extra Al atom in amorphous SiOₓ with x = 1.5, Fermi level at the middle of the band gap by r2SCAN+rVV10 on r2SCAN geometries (remark: not checked against measurements; the glass is a bond-switching model; no lower charge was tried) -> charge state with the lowest formation energy 0.00 e
added Al atom in a-CaMgSi₂O₆, Fermi level at the middle of the band gap by r²SCAN (remark: not checked against measurements; a learned potential made the glass) -> charge state with the lowest formation energy 3 e